{"formula": "MgTiRhIn", "sg": "F4̄3m", "xc": "LAK", "ΔEf [eV atom⁻¹]": -0.43}
{"formula": "Y₂Ga₂AlN₅", "sg": "R3m", "xc": "PBEsol", "effective mass of electrons [m_0]": 0.19}